First-principles data

| crystal | theory | remark | work function of the parted electrode [eV] | unrelaxed work of separation [J/m²] |
|---|---|---|---|---|
| Pt3Sr–Al2O3 interface | r2SCAN | a learned potential made the glass | 2.42 | 1.79 |
| AlHf–HfO2 interface | r2SCAN | a learned potential made the glass | 3.76 | 2.80 |
| V3Sn on amorphous ZrO2 | r2SCAN | a learned potential made the glass | 4.05 | 1.57 |
| Bi3Zr–Al2O3 interface | r2SCAN | a learned potential made the glass | 4.04 | 0.446 |